DFT (LDA) gives Sr3HfSnO7 (I4mm) a calculated band gap of 3.02 eV. r2SCAN0 predicts that cinnabar-type cadmium telluride ((0001) plane strained biaxially by -1.5%) (remark: doubtful: the step to a band edge, which was taken from another method's bands, may not hold here) has a calculated band gap of 1.80 eV. As measured, unstrained CdTe (phase not stated) has a band gap of 1.5 eV (bulk crystal). DFT (LDA) predicts that IrAuRuAl (Pmmm) (at a pressure of 9 GPa) has a calculated band gap of 0.00 eV. GW (G0W0@PBEsol) predicts that cubic BaTiO3 (Pm-3m) has a calculated band gap of 3.11 eV. Experimentally, BaTiO3 (Pm-3m) has a band gap of 3.41 eV (thermal gap from high-temperature equilibrium conductivity (above 600 C), conductivity minimum vs PO2).